Compound & Symmetry & Case & Method & Remark & Total energy with respect to the R3m configuration with 57% unlike-atom pairs [meV/atom] \\
\hline
Cu3AlTi & R-3m & R-3m configuration, 37% heteroatomic pairs & BEEF-vdW & doubtful: it includes the strain energy of another functional's geometry & 29.00 \\